Computed values

Task: estimate the transition-state theory on rev-vdW-DF2//r2SCAN+rVV10 result for the etch step (*Ge)(*Si)(*SiH)GeF + HF(g) + H2O(g) → (*Si)(*SiH)GeF2 + *GeH + H2O(g) (HF breaking the Ge-Ge back bond, with H2O as the proton's relay) on Si0.5Ge0.5(100)(2×1) with two H per dimer (one on each atom) (Ge centre, starting bond lengths Ge–F 1.77 Å, Ge–Si 2.40 Å, Ge–Si 2.47 Å, Ge–Ge 2.44 Å, 2.44 Å bond cleaved, surface area per cell 1.22 nm²) (remark: r2SCAN+rVV10 missed its lab check on barriers; one random arrangement of the alloy).
Answer: log10(k/s⁻¹) for barrier crossing from the adsorbed state at 25 °C -11.7, log10(k/s⁻¹) for barrier crossing from the adsorbed state at 250 °C -1.9 and log10(k/s⁻¹) for barrier crossing from the adsorbed state at 600 °C 3.4

Task: estimate the transition-state theory on r2SCAN+rVV10 result for the reaction N-H* + SiH3Me → N-SiH2Me* + H2 (first ligand exchange) on β-Si3N4(0001) surface with 6.0 NH2/nm² and 6.0 NH/nm² (1.50 nm² supercell) (remark: this method missed its lab check on barriers).
Answer: log10(k/s⁻¹) from the adsorbed state at 300 °C -0.6 and log10(k/s⁻¹) from the adsorbed state at 400 °C 1.2